Simulation summary

Formula  System  Method  Remark  Core-level Ir 4f7/2 binding energy (from the Fermi level, calibrated to one measured line) [eV]  Core-level Ir 4f7/2 binding-energy shift (relative to the substrate's own line) [eV]
clean (111) surface of iridium  surface Ir atom (bonded to 9 Ir, and to C and 2 Co of the adsorbate; level with the adsorbate-free surface's top heavy atom) beside reacted dicobalt hexacarbonyl tert-butylacetylene (split into C10H9Co2O4 (on Ir), 2 × CO (on Ir) and H (on Ir)), adsorbed at an areal density of 0.63/nm²  RPBE ΔSCF on r2SCAN+rVV10 geometries  its lab check passed, but had no case like this; other products may be lower  60.84  0.03